Calculated properties

* CrSrLiF6 [P312], Cr_i^{×} defect, relative to the pure elements, supercell of 27 atoms: DFT-HSE06 (remark: doubtful: it includes the strain energy of another functional's geometry) defect formation energy 1.88 eV
* MgSc3In2 [P4/mmm]: DFT-r2SCAN mean atomic volume 22.4 Å³ per atom
* AuSnTa6 [Pm-3]: DFT-r2SCAN D(E) averaged from about 0.4 eV below to about 0.4 eV above E_F 1.141 states/eV per atom, excess enthalpy over a mechanical mixture of Pm-3n Ta3Sn and Pm-3n Ta3Au 35.02 meV per atom
* Cs4TeHI(100) surface [I4mm], 5.6 Å slab: WC VBM depth below vacuum 2.42 eV
* CdZnO2 [Pna21], (010) surface, 13.7 Å film: DFT (LDA) electron affinity (EA) 5.60 eV
* Ni3PdCo(010) surface [Cm], 5.1 Å slab: DFT-r2SCAN D(E) averaged from about 0.2 eV below to about 0.2 eV above E_F 0.932 states/eV per atom, spin polarization ratio near the Fermi energy -62.65 %, highest spin magnetic moment among all atomic sites 2.183 μB
* AlInAu2Pd2Ti2 [P-4m2], Au_In^{×} defect, relative to the pure elements, supercell of 32 atoms: MACE-MPA-0 (machine-learned potential) defect formation energy 0.17 eV
* ZnCd3Se3Te [Cm]: Stillinger-Weber (force field) mean atomic volume 27.8 Å³ per atom
* AlInO3, thin film exposing the (100) face, thickness ≈ 10 Å, indices referred to the ordered cell, Se substituted for the outermost O: MS-PBEl calculated E_g 1.37 eV
* WPt9In2 [P4/mmm], neutral Pt vacancy (site 2 of 4), 24-atom cell: AM05 D(E) averaged from about 0.4 eV below to about 0.4 eV above E_F 0.535 states/eV per atom
* Ge2ZrF8 [C2/m], nanosheet, N = 2 layers: vdW-DF2 (remark: doubtful) average electron effective mass 1.75 m_e
* Rb2CoI4 [P21/m], neutral Co interstitial, 28-atom cell: EV93 total magnetization of the cell 13 μB, highest spin magnetic moment among all atomic sites 2.308 μB
* Sr3As2 [C2/m], Ge_As defect, 1 out of 14: DFT-HSE06 total magnetization of the cell 1 μB, highest spin magnetic moment among all atomic sites 0.502 μB
* TmVO4 [I41/amd]: GAM magnetic moment 0.33 μ_B/atom
* Ni2La3Si3 [Cmcm]: DFT-HSE06 D(E) averaged from about 0.4 eV below to about 0.4 eV above E_F 0.450 states/eV per atom
* Ca6O5F [C2/m], (010) surface, 10.1 Å film: AM05 D(E) averaged from about 0.2 eV below to about 0.2 eV above E_F 0.187 states/eV per atom
* Cd2SSe [Pmmn], Se_S^{×} defect, relative to the pure elements, supercell of 32 atoms: DFT-HSE06 defect formation energy 0.10 eV
* zinc-blende ZnS, Sn_Zn defect, 1 out of 16: DFT-HSE06 substitutional energy 2.64 eV
* W3Zr2HfN6 [P3]: DFT-r2SCAN D(E) averaged from about 0.4 eV below to about 0.4 eV above E_F 0.160 states/eV per atom, excess enthalpy over a mechanical mixture of P-6 HfWN2 and P-6 ZrWN2 -0.333 meV per atom
* CaTeO4 [Pbcn], Y_Ca defect, 1 out of 8: r2SCAN+D3(BJ) calculated maximum gap around the Fermi energy 2.954 eV, calculated gap between the highest occupied and lowest unoccupied levels 0.000 eV
* C40 VSi2(11-20) surface, 7.5 Å slab: DFT-r2SCAN surface energy per unit area 2.31 J m⁻²
* Cs2TeCl4Br2 [I4/mmm], (100) surface, 3.8 Å film: PBEsol+D3(BJ) VBM depth below vacuum 6.20 eV
* Zn2HgCdS3Se [Cm]: DFT-HSE06 calculated E_g 1.79 eV
* Sn5Nb [Pmma]: SCAN D(E) averaged from about 0.4 eV below to about 0.4 eV above E_F 0.444 states/eV per atom